First-principles data

Bi₂Cu₃O₈ (001) surface [P2₁/c], a half-occupied layer of Cu₂O₄ termination above BiO₂ by r2SCAN meta-GGA => outer atoms move out from slab middle (O) -0.05 Å, outer atoms move out from slab middle (Cu) -0.43 Å
GaAs, C incorporated on the Ga sublattice by DD-RSH-CAM => transition level above valence band (+1/0) 1.06 eV, transition level below conduction band (+1/0) 0.47 eV, transition level above valence band (0/-1) 1.38 eV, transition level below conduction band (0/-1) 0.15 eV; vs measured: GaAs (F-43m): defect level below the conduction band 0.00591 eV (for C, donor), defect level below the conduction band 5.937 meV (for C, donor, on Ga site), defect level above the valence band 0.03 eV (for C, simple acceptor); GaAs (zincblende, F-43m): defect level above the valence band 0.026 eV (for C, acceptor)
SrLaMgTaO₆ [Pc], Y incorporated on the Sr sublattice, at the defect's most favorable μ limit by r2SCAN with HSE06 band edges (remark: further charges may be stable) => formation energy with Fermi level in mid gap -0.92 eV
inverse spinel CuGa₂O₄ (001) surface [Imma], a half-occupied layer of Ga termination above 2 O by r2SCAN meta-GGA => empty surface states below conduction bottom 0.32 eV, tensile surface stress averaged over directions -0.3 N/m
Cu₂CdGeTe₂Se₂ [I-42m], random alloy by HSE06 hybrid DFT => calculated band gap with spin-orbit coupling 0.65 eV, calculated gap bowing 0.28 eV, bowing with spin-orbit coupling 0.22 eV
InP, defect pair of Cd incorporated on the In sublattice and N incorporated on the P sublattice by HSE06 hybrid DFT => binding energy (positive if they attract) (Fermi level at the valence band's top) 0.11 eV, binding energy (positive if they attract) (Fermi level at mid-gap) 0.11 eV, binding energy (positive if they attract) (Fermi level at the conduction band's bottom) 0.11 eV, binding energy (positive if they attract) (between neutral defects) 0.11 eV
Ti₅CN₄ (011) surface [Immm], a half-occupied layer of Ti termination above N, Ti, N, Ti and C by r2SCAN meta-GGA => outer atoms move out from slab middle (Ti) -0.10 Å
SbO₂F [Cc], H interstitial by HSE06 hybrid DFT (remark: further charges may be stable) => transition level above valence band (+1/0) 3.18 eV, transition level below conduction band (+1/0) 0.05 eV